Computed values

According to r2SCAN, a (001)-oriented surface of Ti2Ru in I4/mmm has an E_vac − EF of 3.93 eV.
At the r2SCAN+rVV10 level, a (201)-oriented surface of LaPd2Al2 in P4/nmm shows an E_vac − EF of 3.64 eV.
At the r2SCAN level, a (112)-oriented surface of Li3AgZn in P21/m shows an E_vac − EF of 3.62 eV.
According to r2SCAN, a (11-20)-oriented surface of CaAcAl in P63/mmc has an E_vac − EF of 3.07 eV.
According to r2SCAN, a (211)-oriented surface of Heusler Ni2ZrIn (without spin polarization) has an E_vac − EF of 3.87 eV.
According to r2SCAN, the (100) surface of GaZr6N3 in P21/m has an E_vac − EF of 3.83 eV.
At the r2SCAN level, a (210)-oriented surface of MgGaAl in Pnma shows an E_vac − EF of 3.98 eV.
At the r2SCAN level, a (331)-oriented surface of ScRu2Sb in Fm-3m shows an E_vac − EF of 3.78 eV.